Simulation summary

When Ag on Zn's site next to Sn on Zn's site in wurtzite ZnO in P63mc (charge +1, atom: Sn with 5 O at 1.97 to 2.11 Å, part of the defect) is calculated with PBEsol ΔSCF on r2SCAN geometries (remark: such values missed their lab check, which had only other elements), the Sn 3d core-level binding energy shift relative to substitutional Sn on the Zn site in charge state +2 is -0.98 eV.